Computed values

orthorhombic Zr3GeO8 in Pmmm, no. 47 by PBEsol => average electron effective mass 0.36 m_0
monoclinic ordered NiSi0.25Ge0.75 in Pm, no. 6, biaxial ε_∥ = +1%, (100) plane by PBEsol => atomic volume 13 Å^3/atom
tetragonal ordered Li0.8Na0.2F in I4/mmm, no. 139 by PBE => harmonic mean of the directional hole effective masses 2.311 m_0
orthorhombic BaSnTi2O6 in Imm2, no. 44 by PBEsol => static dielectric constant 116
monoclinic ordered In0.6Ga0.4N in Cm, no. 8 by PBEsol => minimum distance from In to its nearest neighbors 2.133 angstrom, maximum distance from In to its first-shell neighbors 2.176 angstrom
Nb4AlC3 MAX phase by r²SCAN => unit cell dimension a 3.142 angstrom, unit-cell parameter c 24.26 angstrom, density ρ 6.962 g cm⁻³, mean nearest-neighbour distance 2.282 angstrom, minimum distance from Nb to its nearest neighbors 2.165 angstrom, maximum distance from Nb to its first-shell neighbors 2.255 angstrom [observed: a = 3.13, c = 24.12 Å, density 7.06 g/cm³ (theoretical density from lattice parameters)]
hexagonal manganese diboride in P6/mmm, no. 191, under an applied pressure of 5 GPa by PBEsol => relative volume change -1.891 %
MnAuP in P-62m by LDA => near-Fermi-level density of states (DOS, window half-width ≈ 0.2 eV) 0.764 states/eV per atom, DOS spin polarization near E_F -29.50 %, largest single-site spin moment (m_max) 3.038 Bohr magnetons
orthorhombic TaNbSe5 in Pmn21, no. 31 by PBE => harmonic mean of the directional hole effective masses 0.640 m_0
tetragonal MgNi2O4 in I41/amd, no. 141 by PBE+U => E_form -1.6 eV per atom
tetragonal Ni11Ge2Te4 in P4mm, no. 99, biaxial ε_∥ = +2%, (001) plane by LDA => near-Fermi-level density of states (DOS, window half-width ≈ 0.4 eV) 0.770 states/eV per atom
CTe3S in Cm by LDA => near-Fermi-level density of states (DOS, window half-width ≈ 0.2 eV) 0.260 states/eV per atom
hexagonal CuFeP in P-62m, no. 189 by SevenNet-l3i5 (machine-learned potential) => E_form -0.1 eV per atom
hexagonal Ca2H3PO6 in P-62m, no. 189, under uniaxial strain of +1.2% in the [0001] direction by r²SCAN => unit cell dimension a 6.484 angstrom, unit-cell parameter c 3.457 angstrom, density ρ 2.772 g cm⁻³, mean nearest-neighbour distance 1.399 angstrom, minimum distance from P to its nearest neighbors 1.475 angstrom, maximum distance from P to its first-shell neighbors 1.475 angstrom
rhombohedral Na2SnWO6 in R-3, no. 148, (0001) plane strained biaxially by +1.5%, remaining dimensions unchanged by PBEsol => computed direct band gap 2.854 eV
hexagonal Pt4GeV in P-6m2, no. 187, (0001) plane strained biaxially by +2.4%, remaining dimensions unchanged by r²SCAN (remark: doubtful: the average over energy may be far from the value at the Fermi level itself, and can even change the other way) => near-Fermi-level density of states (DOS, window half-width ≈ 0.2 eV) 0.840 states/eV per atom
monoclinic ordered W0.5Mo0.5S1.75Se0.25 in Pm, no. 6, biaxial ε_∥ = -1.6%, (001) plane by vdW-DF2 => harmonic mean of the directional hole effective masses 0.851 m_0
tetragonal SrVPb2 in I4/mmm, no. 139 by PET-OMat-S (machine-learned potential) => atomic volume 30 Å^3/atom
orthorhombic PbSnTe2 in Pmm2, no. 25 by PBE => lowest optical phonon frequency at Γ (imaginary shown as negative) -25.65 cm-1
HfZrGe2O8 in I-4m2 by PBE => harmonic mean of the directional hole effective masses 2.314 m_0
orthorhombic Cd2ZnSeTe2 in Imm2, no. 44 by LDA => lowest optical phonon frequency at Γ (imaginary shown as negative) 34.52 cm-1
rhombohedral AuInTeSe in R3m, no. 160, keeping the AuBiTeSe lattice by PBE => near-Fermi-level density of states (DOS, window half-width ≈ 0.2 eV) 0.597 states/eV per atom, average Fermi velocity 5.146 10⁵ m/s
PdNi3Ge2Si2 in Pm, -3% uniaxial strain along [100] by PBE => maximum distance from Ni to its first-shell neighbors 2.861 angstrom, average transverse strain 1.078 %
rhombohedral AlB5N6 in R3, no. 146, under an applied pressure of 6 GPa by PBEsol => computed energy band gap 5.0 eV
tetragonal bismuth oxyselenide in I4/mmm, no. 139, biaxial ε_∥ = +3.6%, (110) plane by PBEsol => lowest optical phonon frequency at Γ (imaginary shown as negative) -35.71 cm-1
NaAlTe2 in I4/mcm, -1% biaxial strain in the (001) plane by PBEsol => average electron effective mass 0.28 m_0
tetragonal TaVO5 in I4mm, no. 107 by PBE => computed energy band gap 0.2 eV
monoclinic ordered W0.75Mo0.25Te2 in Pm, no. 6, under an applied pressure of 8 GPa by rSCAN => near-Fermi-level density of states (DOS, window half-width ≈ 0.4 eV) 0.275 states/eV per atom
trigonal ordered Cd0.5Zn0.5Se0.25S0.25Te0.5 in P3m1, no. 156 by Stillinger-Weber (force field) (remark: without LO-TO splitting) => highest Γ-point phonon frequency 410 cm-1
tetragonal NaVO2S in P4/mmm, no. 123 by PET-OMat-S (machine-learned potential) (remark: without LO-TO splitting) => highest Γ-point phonon frequency 445 cm-1
elemental silicon, two-dimensional crystal by PBE => work function Φ 4.6 eV
tetragonal TaRuCoAl in P4mm, no. 99 by PBEsol => unit cell dimension a 3.067 angstrom, unit-cell parameter c 5.794 angstrom, density ρ 11.21 g cm⁻³, mean nearest-neighbour distance 2.587 angstrom, minimum distance from Co to its nearest neighbors 2.577 angstrom, maximum distance from Co to its first-shell neighbors 3.067 angstrom